Mn2Ni2PdCu (space group #139), I4/mmm ordering, 56% unlike pairs; PET-OMat-S (machine-learned potential); E_rel (reference: I4/mmm ordering, 67% unlike pairs) 4.136 meV/atom